Task: estimate the G0W0 from r²SCAN + r²SCAN relaxation energies result for the point defect H_N in alpha-silicon nitride [No. 159] (Wyckoff 2a site, 3-fold coordinated by Si, mean neighbour distance 1.73 Å) (remark: a charge may not be stable; the host's gap may be too narrow; not converged with the cell's size; not checked against measurements).
Answer: ε(0/-1) − Ev 4.65 eV and ε(-1/-2) − Ev 4.54 eV